DFT results

Task: estimate the r²SCAN-L result for ordered Y2Se0.5Te2.5 (No. 12).
Answer: D(E) averaged from about 0.2 eV below to about 0.2 eV above E_F 0.147 states/eV per atom

Task: estimate the TASK result for GaIn4N4Sb (No. 160) (using the In4AlN4Sb cell parameters).
Answer: D(E) averaged from about 0.2 eV below to about 0.2 eV above E_F 0.112 states/eV per atom

Q: What does DFT (r2SCAN) give for AgPdZr (No. 107)?
A: The D(E) averaged from about 0.2 eV below to about 0.2 eV above E_F is 0.418 states/eV per atom, the mean Fermi velocity ⟨v_F⟩ is 4.994 10⁵ m/s, the G_Hill is 51.12 GPa, the isotropic Young's modulus in the Voigt–Reuss–Hill (VRH) scheme is 137.0 GPa, the C11 is 179.9 GPa and the C12 is 144.2 GPa.

Task: estimate the SG4 result for Cu6AgNi (No. 25) (+2% (010) biaxial strain, out-of-plane dimension fixed).
Answer: D(E) averaged from about 0.2 eV below to about 0.2 eV above E_F 0.412 states/eV per atom

Q: What does optB88-vdW give for TiNi2Pt (P4/mmm) (-3% biaxial strain in the (001) plane) (remark: doubtful: the average over energy may be far from the value at the Fermi level itself, and can even change the other way)?
A: The D(E) averaged from about 0.2 eV below to about 0.2 eV above E_F is 0.242 states/eV per atom.

Q: What does DFT-PBEsol give for Mn2Se3 (No. 11)?
A: The D(E) averaged from about 0.2 eV below to about 0.2 eV above E_F is 0.736 states/eV per atom, the electron spin polarization in an energy window around E_F is -35.52 % and the max. atomic spin moment m_s is 2.753 μB.

Task: estimate the PBEsol+SOC result for SnRh2Np2 (No. 127).
Answer: D(E) averaged from about 0.2 eV below to about 0.2 eV above E_F 2.297 states/eV per atom, max. atomic spin moment m_s 2.782 μB and largest magnitude of the atomic orbital moment μ_L 2.722 μB

Q: What does DFT-PBEsol give for NbV4Ti (No. 216)?
A: The D(E) averaged from about 0.2 eV below to about 0.2 eV above E_F is 1.821 states/eV per atom, the G_Hill is 20.34 GPa, the isotropic Young's modulus in the Voigt–Reuss–Hill (VRH) scheme is 58.80 GPa, the C11 is 206.9 GPa, the C12 is 165.3 GPa and the C44 is 20.06 GPa.

Task: estimate the DFT (r2SCAN) result for Nb2MoSi3Ge3 (No. 5).
Answer: D(E) averaged from about 0.2 eV below to about 0.2 eV above E_F 0.297 states/eV per atom

Task: estimate the PBEsol+SOC result for PbIrBa (No. 129) (under 2 GPa).
Answer: D(E) averaged from about 0.2 eV below to about 0.2 eV above E_F 0.776 states/eV per atom

Q: What does DFT (r2SCAN) give for Cu4TaMg (No. 216) ((001) plane strained biaxially by +0.75%)?
A: The D(E) averaged from about 0.2 eV below to about 0.2 eV above E_F is 0.631 states/eV per atom, the strain energy E_s is 0.925 meV atom⁻¹ and the average in-plane normal stress (+ tensile, − compressive) is 1.586 GPa.

Task: estimate the DFT-PBEsol result for Ni5MgBaP2 (No. 123) ([110] axis strained uniaxially by +0.5%).
Answer: D(E) averaged from about 0.2 eV below to about 0.2 eV above E_F 0.654 states/eV per atom, strain energy E_s 0.003 meV atom⁻¹ and uniaxial stress σ (positive in tension) 0.086 GPa

Q: What does hybrid DFT (HSE06) give for Ni5Al4Ru (No. 156) (using the RuCo4Ni5 cell parameters)?
A: The D(E) averaged from about 0.2 eV below to about 0.2 eV above E_F is 0.324 states/eV per atom, the electron spin polarization in an energy window around E_F is -5.49 % and the max. atomic spin moment m_s is 1.115 μB.

Task: estimate the r²SCAN+SOC result for In3Se (No. 166).
Answer: D(E) averaged from about 0.2 eV below to about 0.2 eV above E_F 0.362 states/eV per atom and mean Fermi velocity ⟨v_F⟩ 8.902 10⁵ m/s

Q: What does LDA+SOC give for SnZrS2Se2 (C2/m)?
A: The D(E) averaged from about 0.2 eV below to about 0.2 eV above E_F is 0.194 states/eV per atom.

Q: What does DFT (r2SCAN) give for CdAg8 (No. 139)?
A: The D(E) averaged from about 0.2 eV below to about 0.2 eV above E_F is 0.273 states/eV per atom.

Q: What does rev-vdW-DF2 give for PdRhTi6 (No. 200) (remark: doubtful: the average over energy may be far from the value at the Fermi level itself, and can even change the other way)?
A: The D(E) averaged from about 0.2 eV below to about 0.2 eV above E_F is 1.458 states/eV per atom.

Task: estimate the hybrid DFT (HSE06) result for NiRh2Ru7 (No. 156) ((0001) plane strained biaxially by -3%).
Answer: D(E) averaged from about 0.2 eV below to about 0.2 eV above E_F 0.663 states/eV per atom, strain energy E_s 54.80 meV atom⁻¹ and average in-plane normal stress (+ tensile, − compressive) -24.25 GPa

Task: estimate the PBEsol+SOC result for A15 SnV3.
Answer: D(E) averaged from about 0.2 eV below to about 0.2 eV above E_F 1.628 states/eV per atom

Q: What does hybrid DFT (HSE06) give for Cr2ScGe2 (No. 139)?
A: The D(E) averaged from about 0.2 eV below to about 0.2 eV above E_F is 0.256 states/eV per atom and the max. atomic spin moment m_s is 3.585 μB.

Q: What does DFT (r2SCAN) give for FeCo2Ga (Fm-3m) (at 6 GPa)?
A: The D(E) averaged from about 0.2 eV below to about 0.2 eV above E_F is 0.328 states/eV per atom, the mean Fermi velocity ⟨v_F⟩ is 5.599 10⁵ m/s, the electron spin polarization in an energy window around E_F is 11.38 % and the max. atomic spin moment m_s is 2.890 μB.

Q: What does hybrid DFT (HSE06) give for Ga2NiHf (No. 63)?
A: The D(E) averaged from about 0.2 eV below to about 0.2 eV above E_F is 0.320 states/eV per atom.

Q: What does SOGGA give for Bi4Au4Sr (No. 87)?
A: The D(E) averaged from about 0.2 eV below to about 0.2 eV above E_F is 0.359 states/eV per atom.

Q: What does TASK give for VNb5Sn2 (P-4m2) (remark: doubtful: the cells may differ in a second way, such as a distortion that only some of them made, so their differences needn't come from the stated change)?
A: The D(E) averaged from about 0.2 eV below to about 0.2 eV above E_F is 1.327 states/eV per atom.

Q: What does DFT (r2SCAN) give for V2GaC (P63/mmc) (-1% uniaxial strain along [1-100])?
A: The D(E) averaged from about 0.2 eV below to about 0.2 eV above E_F is 0.565 states/eV per atom, the strain energy E_s is 1.126 meV atom⁻¹ and the uniaxial stress σ (positive in tension) is -3.065 GPa.

Q: What does hybrid DFT (HSE06) give for AuPtO2 (No. 10) ([001] axis strained uniaxially by -3%)?
A: The D(E) averaged from about 0.2 eV below to about 0.2 eV above E_F is 0.096 states/eV per atom.

Q: What does r²SCAN+SOC give for BiCuSb (No. 107) (using the CuInSb cell parameters)?
A: The D(E) averaged from about 0.2 eV below to about 0.2 eV above E_F is 0.537 states/eV per atom.

Q: What does TM give for FeTa6P2 (No. 189)?
A: The D(E) averaged from about 0.2 eV below to about 0.2 eV above E_F is 0.701 states/eV per atom.

Q: What does DFT (r2SCAN) give for InMnHf2 (No. 123)?
A: The D(E) averaged from about 0.2 eV below to about 0.2 eV above E_F is 0.318 states/eV per atom, the mean Fermi velocity ⟨v_F⟩ is 3.355 10⁵ m/s, the G_Hill is 59.36 GPa, the isotropic Young's modulus in the Voigt–Reuss–Hill (VRH) scheme is 155.1 GPa, the C11 is 243.3 GPa and the C12 is 70.06 GPa.

Task: estimate the SCAN+rVV10 result for SnSTe (R-3m).
Answer: D(E) averaged from about 0.2 eV below to about 0.2 eV above E_F 0.302 states/eV per atom and energy difference ΔE with respect to the P2/m phase 50.18 meV atom⁻¹

Q: What does hybrid DFT (HSE06) give for HfCr3Al2C2 (P3m1)?
A: The D(E) averaged from about 0.2 eV below to about 0.2 eV above E_F is 0.263 states/eV per atom, the G_Hill is 140.9 GPa, the isotropic Young's modulus in the Voigt–Reuss–Hill (VRH) scheme is 339.5 GPa, the C11 is 372.7 GPa, the C12 is 90.54 GPa and the C13 is 118.1 GPa.

Task: estimate the WC result for FeNi2Nb (No. 123).
Answer: D(E) averaged from about 0.2 eV below to about 0.2 eV above E_F 0.988 states/eV per atom, mean Fermi velocity ⟨v_F⟩ 2.579 10⁵ m/s, electron spin polarization in an energy window around E_F -49.90 % and max. atomic spin moment m_s 2.207 μB